DD-RSH-CAM gives Na on Al's site in InAl7N8 (space group Cm) (an ordered alloy, on the 2a site with 4 N neighbours at a mean 1.91 Å) (remark: a charge may not be stable; a further charge may be stable) a most positive stable charge state of 4 e. HSE06 predicts that interstitial Cr in Si2CN4 (space group Aea2) (remark: a lower state may be missing; a further charge may be stable; this method missed its lab check) has a most positive stable charge state of 2 e. DD-RSH-CAM predicts that palladium at an interstitial site (Pd_{i}) in B20 ruthenium monosilicide (remark: a lower state may be missing; a further charge may be stable; this method missed its lab check) has a most positive stable charge state of 0.00 e. r2SCAN+rVV10 with HSE06 band edges predicts that cadmium at the germanium position (Cd_{Ge}) in cristobalite-like germanium diselenide (space group I-42d) (remark: a further charge may be stable) has a most positive stable charge state of 0.00 e and a lowest charge state that is stable of -2 e. DD-RSH-CAM gives gold at an interstitial site (Au_{i}) in tetragonal Al2AsSb (space group P-4m2) (atomically ordered alloy) (remark: a lower state may be missing; a further charge may be stable; this method missed its lab check) a most positive stable charge state of 1 e and a lowest charge state that is stable of -1 e. HSE06 predicts that germanium at the phosphorus position (Ge_{P}) in cubic AlGa3P4 (space group P-43m) (atomically ordered alloy) (remark: not checked against measurements) has a most positive stable charge state of 1 e and a lowest charge state that is stable of -1 e. r2SCAN with HSE06 band edges gives hafnium at the indium position (Hf_{In}) in cubic Al3As4In (space group P-43m) (atomically ordered alloy) (remark: a further charge may be stable; this method missed its lab check) a most positive stable charge state of 1 e and a lowest charge state that is stable of 0.00 e. DD-RSH-CAM gives lead at the gallium position (Pb_{Ga}) in cubic AlAs8Ga7 (space group F-43m) (alloy with ordered site occupancy, 4a crystallographic site with 4 adjacent arsenic atoms, 2.46 Å away on average) (remark: this method missed its lab check) a most positive stable charge state of 1 e. r2SCAN+rVV10 with HSE06 band edges gives iodine at the sulfur position (I_{S}) in galena (lead sulfide) (remark: a further charge may be stable; this method missed its lab check) a most positive stable charge state of 1 e and a lowest charge state that is stable of 0.00 e. HSE06 predicts that gold at the magnesium position (Au_{Mg}) in orthorhombic MgO2Zn (space group Pmc21) (atomically ordered alloy) has a most positive stable charge state of 2 e and a lowest charge state that is stable of -1 e. DD-RSH-CAM gives nitrogen at an interstitial site (N_{i}) in rock salt lead selenide (space group Fm-3m) (remark: a lower state may be missing; this method missed its lab check) a most positive stable charge state of 0.00 e and a lowest charge state that is stable of -1 e. HSE06 predicts that fluorine at the tellurium position (F_{Te}) in cubic CdMg3Te4 (space group P-43m) (atomically ordered alloy) (remark: this method missed its lab check) has a most positive stable charge state of 1 e and a lowest charge state that is stable of -1 e. DD-RSH-CAM predicts that iron at the zinc position (Fe_{Zn}) in cubic MgSe8Zn7 (space group F-43m) (ordered alloy, 24g site, CN = 4 (Se), mean bond 2.46 Å) (remark: this method missed its lab check) has a most positive stable charge state of 1 e and a lowest charge state that is stable of 0.00 e. DD-RSH-CAM predicts that oxygen at the selenium position (O_{Se}) in tetragonal MgSe2Zn (space group P-4m2) (atomically ordered alloy) (remark: a charge may not be stable; a further charge may be stable) has a most positive stable charge state of 2 e and a lowest charge state that is stable of 0.00 e. DD-RSH-CAM predicts that interstitial Si in rhombohedral LaAlO3 (space group R-3c) (remark: a further charge may be stable; a lower state may be missing; this method missed its lab check) has a most positive stable charge state of 4 e and a lowest charge state that is stable of 0.00 e. dielectric-dependent range-separated hybrid r2SCAN gives a freestanding 2H-phase WS2 monolayer with one S atom replaced by P under 4% in-plane biaxial tension a maximum stable charge state of 0.00 e and a stable charge state, min. of -1 e. DD-RSH-CAM gives Sc on Pb's site in tetragonal PbTiO3 (space group P4mm) (remark: a further charge may be stable; this method missed its lab check) a most positive stable charge state of 1 e and a lowest charge state that is stable of 0.00 e. HSE06 predicts that tantalum at the antimony position (Ta_{Sb}) in stibnite (antimony trisulfide) (Wyckoff 4c, CN = 5 (S), d_avg = 2.70 Å) (remark: a lower state may be missing) has a most positive stable charge state of 2 e. DD-RSH-CAM predicts that bismuth at the indium position (Bi_{In}) in tetragonal AlInP2 (space group P-4m2) (remark: a further charge may be stable) has a most positive stable charge state of 2 e and a lowest charge state that is stable of 0.00 e. DD-RSH-CAM predicts that gold at an interstitial site (Au_{i}) in monoclinic Al7BN8 (space group Cm) (atomically ordered alloy) (remark: a lower state may be missing; a further charge may be stable; this method missed its lab check) has a most positive stable charge state of 3 e. DD-RSH-CAM predicts that carbon at the zirconium position (C_{Zr}) in zircon-type ZrSiO4 (remark: the carriers may be the host's own; a charge may not be stable; a further charge may be stable) has a most positive stable charge state of 4 e. HSE06 predicts that cerium at the niobium position (Ce_{Nb}) in B-niobium pentoxide (space group C2/c) (remark: a further charge may be stable; not checked against measurements) has a most positive stable charge state of 3 e and a lowest charge state that is stable of -2 e. HSE06 gives Al interstitial within a freestanding 2H-MoSe2 monolayer (remark: its charges may be different centres) a maximum stable charge state of 1 e and a stable charge state, min. of -1 e. HSE06 gives rhenium at the beryllium position (Re_{Be}) in wurtzite beryllium oxide (space group P63mc) (remark: a charge may not be stable; a further charge may be stable; the carriers may be the host's own) a most positive stable charge state of 4 e.